Simulation summary

Calculations on H3SiNMe2 adsorbed on the clean Ti(0001) surface (coverage 0.84 per nm², reacted: split into SiC2H6N (on Ti) and 3 × H (on Ti), 3 Si-H bonds opened) with rev-vdW-DF2 (remark: the same calculation in r2SCAN+rVV10 missed its lab check; the program warned about an electronic state) yield an adsorption energy of the reacted state relative to the gas-phase molecule (negative if exothermic) of -4.79 eV. Calculations on solid Al(C7H9O2)3 (C7H9O2 has SMILES CC(=O)C1=C([O-])CCC1) (molecular solid, P21/c, 4 f.u. per primitive cell) with rev-vdW-DF2 yield a D_calc of 1.429 g cm⁻³ and a length of the unique-axis lattice vector of 15.445 Å. With r²SCAN+rVV10, we obtain for a C atom (in C6H20HfN3O3Sn; bonded to 3 H and N; C-N 1.45 Å; one of 4 alike) of the adsorbed product of the step Sn-O-H* + Hf(NMe2)4 → Sn-O-Hf(NMe2)3* + HNMe2 (earlier: SnCl4 binds at O-H and loses Cl as HCl, then H2O replaces the grafted group's Cl with OH, releasing HCl (three times)) on α-cristobalite SiO2(101) with 4.9 single silanols per nm² (coverage 0.61 per nm²) (remark: the product may have lower forms) a minimum bond distance r_min(C–H) of 1.09 Å, a longest C-H bond distance of 1.10 Å and a height h above the top non-H atom of the adsorbate-free slab of 2.9 Å. Calculations on aqueous-phase [NbO(C2H4NO2)(OH)2(H2O)] (distorted octahedral, singlet, ligand bound by 1 amine N and 1 carboxyl O; ligand, in any protonation state: glycinate) with ωB97M-V/SMD//B3LYP-D4 with no outer waters yield a ligand carboxyl O–Nb Wiberg bond order of 0.48, a WBI of the Nb–N bond to the ligand's amino group of 0.33, a Nb–O(oxo) Wiberg bond order of 1.87, a WBI(Nb–OH) of 0.84 and a niobium–water Wiberg bond order (WBO) of 0.17. With ωB97M-V/SMD//B3LYP-D4, we obtain for H2F3⁻ attack on a Si(OSiH3)2F-OSiH3 cluster representing SiO2 with Si–O bond rupture in aqueous medium (3 added explicit waters, c(etchant) = 1 mol/L, along the associative path) (remark: this method missed its lab check) a Gibbs free energy of the reactant complex relative to the separated reactants at 25 °C of 27.7 kJ mol⁻¹, a ΔG‡(TS1) vs. separated reactants (Si–F formation + H transfer, 25 °C) of 44.7 kJ mol⁻¹, a ΔG(separated reactants → intermediate adduct) at 25 °C of 13.8 kJ mol⁻¹, a ΔG(separated reactants → TS2) for Si–O bond cleavage with 2 transfers of H at 25 °C of 45.2 kJ mol⁻¹ and a relative free energy of the product complex (PC) at 25 °C, with the sum of the isolated reactants set to zero of 0.1 kJ mol⁻¹. With DFT-LDA, we obtain for rocksalt-structured MgO ((001) epilayer with -1% biaxial strain, sp. gr. I4/mmm, pseudocubic a ≤ b) (remark: not checked against measurements) a lattice parameter a of 4.120 Å, a cell parameter along the b axis of 4.120 Å, a unit-cell dimension c of 4.186 Å and a volume per formula unit of 17.77 Å^3. Calculations on the Mg_Hf–N_O pair in ordered Hf0.5Zr0.5O2 (Pc) (alloy with ordered site occupancies, energetically preferred defect structure taken separately for each charge) with DD-r²SCAN (remark: the supercell may bias an open shell's anisotropy; not checked against measurements) yield a strain derivative of the defect formation energy, dE_f/dε, for biaxial tension in the (001) plane, q = +2, EF at the VBM of -47 meV/% and a first derivative of the defect formation energy with respect to tensile strain, [100] uniaxial stress, q = +2, Fermi level pinned at the top of the valence band of -12 meV/%. With LAK on r²SCAN geometries, we obtain for an H atom (neighbours Zn at 1.69 Å (which has 4 O), Zn at 1.80 Å (4 O); nearest O at 2.32 and 2.52 Å) at interstitial H (charge 0; as H on metal; nearest metals Zn at 1.7 Å, Zn at 1.8 Å, Zn at 2.9 Å, In at 3.1 Å and Zn at 3.2 Å) in amorphous indium-zinc oxide (1:2 In:Zn) (remark: a learned potential made the glass; this form is never the stable one in HSE06) a site-projected s spin magnetisation (PAW sphere) of 0.128 electrons.